formula  space group  system  method  remark  result
BaSrO2  P-6m2  -  DFT-r2SCAN  -  lattice constant a 3.667 Å; unit-cell edge length c 6.433 Å; mass density 5.695 g/cm3; average nearest-neighbour interatomic distance 2.637 Å; shortest interatomic distance d_min 2.614 Å
As5GaIn6N2  Cm  cadmium substitutional on indium (site 2 of 6), substituted fraction x = 1/18  DFT-r2SCAN  -  lattice constant a 6.975 Å; lattice parameter b 4.027 Å; unit-cell edge length c 23.64 Å; ⟨d_NN⟩ (dopant site, 4-fold coordination) 2.573 Å; atomic volume change ΔΩ/Ω_0 -0.458 %
cubic AlN  F-43m  chromium substitutional on aluminum, substituted fraction x = 1/27  DFT-r2SCAN  -  lattice constant a 4.376 Å; ⟨d_NN⟩ (dopant site, 4-fold coordination) 1.951 Å; atomic volume change ΔΩ/Ω_0 0.447 %
Au5In4Ni  P-1  -  DFT-r2SCAN  doubtful: the k-mesh, or the interpolation on it, may be too coarse  lattice constant a 3.935 Å; unit-cell edge length c 9.796 Å
Ag2Au  P-62m  copper substitutional on gold (site 1 of 2), substituted fraction x = 1/9  DFT-r2SCAN  -  lattice constant a 7.999 Å; unit-cell edge length c 2.820 Å; ⟨d_NN⟩ (dopant site, 11-fold coordination) 2.783 Å; atomic volume change ΔΩ/Ω_0 -1.298 %
BaCa2MgSi2O8  P-3  Ag substituting for Ca, 1 in 6  DFT-r2SCAN  -  lattice constant a 5.424 Å; unit-cell edge length c 6.801 Å; ⟨d_NN⟩ (dopant site, 4-fold coordination) 2.314 Å; atomic volume change ΔΩ/Ω_0 -0.027 %
Hg3Zn5S6Se2  P3m1  Ga substituting for Hg (site 3 of 3), 1 in 9  DFT-r2SCAN  -  lattice constant a 3.954 Å; unit-cell edge length c 26.59 Å; ⟨d_NN⟩ (dopant site, 4-fold coordination) 2.396 Å; atomic volume change ΔΩ/Ω_0 -0.221 %
Ti2OF5  Imm2  N substituting for O, 1 in 4  DFT-PBEsol  -  lattice constant a 5.491 Å; lattice parameter b 7.600 Å; unit-cell edge length c 5.490 Å; ⟨d_NN⟩ (dopant site, 2-fold coordination) 1.758 Å; atomic volume change ΔΩ/Ω_0 0.163 %